{"formula": "Sc4PdAg2Ga", "sg": "R-3m", "xc": "r2SCAN", "volume [Å³/atom]": 19.1}
{"formula": "Mg1 Ni1 Sc2", "sg": "P4/mmm, #123", "xc": "HSE06", "remark": "doubtful: it includes the strain energy of another functional's geometry", "formation energy [eV/atom]": -0.31}
{"formula": "C18H19F2FeN6O3S2", "sg": "Cc", "xc": "HSE06", "remark": "doubtful: it includes the strain energy of another functional's geometry", "formation energy [eV/atom]": -0.25}
{"formula": "L10 VRh", "xc": "r2SCAN", "elastic constant C13 [GPa]": 184.6, "elastic constant C33 [GPa]": 399.8, "elastic constant C44 [GPa]": 123.3, "Poisson's ratio (Hill average)": 0.325, "longitudinal speed of sound in a polycrystal [km/s]": 6.375, "transverse speed of sound in a polycrystal [km/s]": 3.246}
{"formula": "Mg2AgF5", "sg": "Cmcm", "xc": "PBEsol", "shear modulus (Hill average) [GPa]": 26.73, "Young's modulus (Hill average) [GPa]": 71.48, "Poisson's ratio (Hill average)": 0.337, "longitudinal speed of sound in a polycrystal [km/s]": 5.096, "transverse speed of sound in a polycrystal [km/s]": 2.527}
{"formula": "Ge1 Ni1 Si1", "sg": "Pnma, #62", "xc": "PET-OMat-S (machine-learned potential)", "formation energy [eV/atom]": -0.12}
{"formula": "K2Ge2Se5", "sg": "P21/c", "xc": "HISS", "calculated smallest direct gap [eV]": 3.367}
{"formula": "Al12 Co1 Ni1", "sg": "P-1, #2", "case": "+2.4% strain along the [001] axis, no transverse cell relaxation", "xc": "GAM", "density of states within about 0.4 eV of the Fermi level [states/eV per atom]": 0.397, "energy relative to the unstrained cell [meV/atom]": 5.362, "uniaxial stress, positive in tension [GPa]": 4.980}
{"formula": "B2 Fe3", "sg": "P4/mbm, #127", "xc": "r2SCAN", "density of states within about 0.2 eV of the Fermi level [states/eV per atom]": 0.414, "spin polarisation near the Fermi level [%]": -24.43, "largest spin moment on one atom [μB]": 2.580}
{"formula": "Au4 S4 Zr1", "sg": "I-42m, #121", "xc": "LDA", "remark": "doubtful: it includes the strain energy of another functional's geometry", "formation energy [eV/atom]": -0.35}
{"formula": "ordered Ta0.5Nb0.5W", "sg": "Pmmm, #47", "case": "+3% biaxial strain parallel to (001), zero out-of-plane strain", "xc": "r2SCAN", "mean distance to the nearest neighbour [Å]": 2.830, "shortest distance from W to its first shell of neighbours [Å]": 2.830, "longest distance from W to its first shell of neighbours [Å]": 2.873}
{"formula": "Co9 Ga2 Si4 Sm3", "sg": "Cmmm, #65", "xc": "PBE", "lattice constant a [Å]": 9.021, "lattice constant b [Å]": 15.90, "lattice constant c [Å]": 3.625}
{"formula": "In2Al5P3Sb4", "sg": "R3m", "xc": "PET-OMat-S (machine-learned potential)", "volume [Å³/atom]": 27.6}
{"formula": "Li1 Rh1 Se2", "sg": "P-3m1, #164", "xc": "PBEsol+DMFT", "calculated band gap [eV]": 0.81}
{"formula": "Cd1 Pb5 Se1 Te5", "sg": "P3m1, #156", "case": "-2.4% (0001) biaxial strain", "xc": "HSE06", "lattice constant a [Å]": 4.408, "lattice constant c [Å]": 22.61, "density [g/cm³]": 8.143, "mean distance to the nearest neighbour [Å]": 3.143, "shortest distance from Pb to its first shell of neighbours [Å]": 3.092, "longest distance from Pb to its first shell of neighbours [Å]": 3.234}
{"formula": "ordered Si0.2Ge0.8", "sg": "R-3m, #166", "xc": "MACE-MPA-0 (machine-learned potential)", "volume [Å³/atom]": 22.7}